{"formula": "monoclinic FePd3Ag", "sg": "C2/m", "xc": "EAM (force field)", "bulk modulus B0 [GPa]": 161}
{"formula": "AgBiF4", "sg": "P4/mmm", "xc": "PBEsol", "bulk modulus B0 [GPa]": 80}
{"formula": "monoclinic Bi4STe4Se", "sg": "Cm", "xc": "GFN1-xTB (tight binding)", "bulk modulus B0 [GPa]": 68}
{"formula": "rhombohedral Ta6Ru7", "sg": "R-3m", "xc": "PBEsol", "bulk modulus B0 [GPa]": 277}
{"formula": "monoclinic Hf5ZrN4O6", "sg": "Cm", "xc": "MACE-MPA-0 (machine-learned potential)", "bulk modulus B0 [GPa]": 180}
{"formula": "orthorhombic Fe4Pd3Pt2", "sg": "Imm2", "xc": "MACE-MPA-0 (machine-learned potential)", "bulk modulus B0 [GPa]": 179}
{"formula": "monoclinic Sr4NiPd3Se8", "sg": "C2/m", "xc": "SevenNet-0 (machine-learned potential)", "bulk modulus B0 [GPa]": 35}
{"formula": "triclinic LiBaBiICl5", "sg": "P1", "xc": "SevenNet-l3i5 (machine-learned potential)", "bulk modulus B0 [GPa]": 20}
{"formula": "monoclinic Cu2SiTe3", "sg": "Cm", "xc": "r2SCAN", "bulk modulus B0 [GPa]": 58}
{"formula": "tetragonal BeCdSi2P4", "sg": "I-4", "xc": "r2SCAN", "bulk modulus B0 [GPa]": 91}
{"formula": "rhombohedral VTa2NbC4", "sg": "R3m", "xc": "PET-MAD-S 1.6 (machine-learned potential)", "bulk modulus B0 [GPa]": 237}
{"formula": "orthorhombic ordered K0.5Na0.5C", "sg": "Pnma", "xc": "PET-OMAD-S (machine-learned potential)", "bulk modulus B0 [GPa]": 27}
{"formula": "KNa3Ag2SbBi", "sg": "Pm", "xc": "PBEsol", "bulk modulus B0 [GPa]": 24}
{"formula": "rhombohedral BeHg3TeS3", "sg": "R3m", "xc": "r2SCAN", "bulk modulus B0 [GPa]": 52}
{"formula": "orthorhombic Nb5W3", "sg": "Cmmm", "xc": "r2SCAN", "bulk modulus B0 [GPa]": 222}
{"formula": "tetragonal ordered Zr0.5Ti1.5Mn", "sg": "P4/mmm", "xc": "HSE06", "bulk modulus B0 [GPa]": 144}
{"formula": "rhombohedral CdGa4Bi4S", "sg": "R3m", "xc": "PBEsol", "bulk modulus B0 [GPa]": 44}
{"formula": "tetragonal Y2IrIn", "sg": "P4/mmm", "xc": "PBEsol", "bulk modulus B0 [GPa]": 85}
{"formula": "LaBiPbSnO6", "sg": "R3", "xc": "MACE-MPA-0 (machine-learned potential)", "bulk modulus B0 [GPa]": 87}
{"formula": "orthorhombic Ti2PtAl3", "sg": "Cmmm", "xc": "PET-OMAD-S (machine-learned potential)", "bulk modulus B0 [GPa]": 134}
{"formula": "Cs5KH4F2", "sg": "C2/m", "xc": "PBEsol", "bulk modulus B0 [GPa]": 13}
{"formula": "orthorhombic Pd6AgAlGa", "sg": "Fmm2", "xc": "r2SCAN", "bulk modulus B0 [GPa]": 162}
{"formula": "orthorhombic Sc4Sb2PS", "sg": "Cmmm", "xc": "HSE06", "bulk modulus B0 [GPa]": 83}
{"formula": "monoclinic Mg2HgSe3", "sg": "Cc", "xc": "MACE-MPA-0+D3(BJ) (machine-learned potential)", "bulk modulus B0 [GPa]": 48}
{"formula": "hexagonal ScPdSi", "sg": "P-6m2", "xc": "PET-MAD-S 1.6 (machine-learned potential)", "bulk modulus B0 [GPa]": 116}
{"formula": "monoclinic Ge4S2SeTe", "sg": "P2_1/m", "xc": "PBEsol", "bulk modulus B0 [GPa]": 41}
{"formula": "V4Ru4Ni5", "sg": "I4/m", "xc": "PET-OMat-S (machine-learned potential)", "bulk modulus B0 [GPa]": 216}
{"formula": "rhombohedral AgHg3SbO6", "sg": "R-3c", "xc": "PBEsol", "bulk modulus B0 [GPa]": 56}
{"formula": "monoclinic Hf2Ta3NbW2Si4", "sg": "Pm", "xc": "r2SCAN", "bulk modulus B0 [GPa]": 215}
{"formula": "tetragonal CuAgHgSiS4", "sg": "I-4", "xc": "PBEsol", "bulk modulus B0 [GPa]": 76}
{"formula": "monoclinic Ba3SrCu2Si4O14", "sg": "Cm", "xc": "MACE-MPA-0 (machine-learned potential)", "bulk modulus B0 [GPa]": 80}
{"formula": "orthorhombic BaSnBi2", "sg": "Cmcm", "xc": "MACE-MPA-0 (machine-learned potential)", "bulk modulus B0 [GPa]": 32}